Simulation summary

When PtNpB<sub>2</sub> in R-3m is calculated with DFT (PBE), the net magnetic moment is 0.91 μB per atom.
When PtO2 in Fd-3m is calculated with HSE06 hybrid DFT, the net magnetic moment is 0.00 μB per atom.